Q: What does r²SCAN+rVV10 give for C2PN3Cl4 (space group Cmcm)?
A: The n(C 2p) per atom summed over filled states is 1.9, the DOS-weighted average of E − E_VBM over occupied C 2p states is -5.55 eV, the n(P 3p) per atom summed over filled states is 1.6, the DOS-weighted average of E − E_VBM over occupied P 3p states is -6.15 eV, the n(N 2p) per atom summed over filled states is 3.9 and the DOS-weighted average of E − E_VBM over occupied N 2p states is -3.18 eV.